With GGA-PBEsol, we obtain for CuEuSb (P6_3/mmc) (remark: doubtful: the average over energy may be far from the value at the Fermi level itself, and can even change the other way) an electronic density of states near the Fermi level (within about 0.4 eV) of 2.431 states/eV per atom and a degree of spin polarisation around E_F of 95.71 %.
With BEEF-vdW, we obtain for neutral zinc on the hafnium site (Zn_Hf) in HfZnN2 (I-42d) (32-atom cell, from the pure elements) (remark: doubtful: it includes the strain energy of another functional's geometry) a defect formation energy of 6.6 eV.
Calculations on Hg3Cd2STe4 (Cm) with GGA-PBEsol yield a volume per atom of 32 Å³/atom.
With r²SCAN, we obtain for a (11-20) slab of RbGeVCl6 (P312) (6.5 Å film) an IP of 6.1 eV.
Calculations on Cu2AgAu2Pd2 (C2/m) with r²SCAN yield an electronic density of states near the Fermi level (within about 0.4 eV) of 0.290 states/eV per atom.
Calculations on MgHgSe2 (P21/m) with evGW0@r2SCAN yield a calculated widest DOS gap near the Fermi level E_F of 1.357 eV and a calculated energy separation between the highest filled and lowest empty states of 1.357 eV.
Calculations on a (11-20) slab of InPdPtLa (R3m) (9.2 Å film) with HSE06 yield a work function φ of 3.8 eV.
With r²SCAN, we obtain for the (11-20) surface of MgY2CoO6 (R-3) (5.4 Å film) (remark: doubtful: the reference from which the result counts may be unsound) a γ_surf of 1.2 J m⁻².